Calculated properties

At the r2SCAN+rVV10 with HSE06 band edges level, Fm-3m PbSe(110) on I4/mcm Ba3SiO5(112) shows a VBM of PbSe relative to Ba3SiO5 of 0.19 eV.
At the r2SCAN+rVV10 with HSE06 band edges level, Pmc21 AlInN2(010) [wurtzite (10-10)] deposited on Fm-3m Cs2GeF6(111) shows a VBM of AlInN2 relative to Cs2GeF6 of 5.26 eV and a CBM of AlInN2 relative to Cs2GeF6 of -1.02 eV.